Formula & Space group & Method & Field gradient Vzz (P) [×10²¹ V/m²] & Field gradient's asymmetry (P) \\
\hline
tetragonal PTi$_{3}$ & I$\bar{4}$ & r2SCAN meta-GGA & 1.48 & 0.44 \\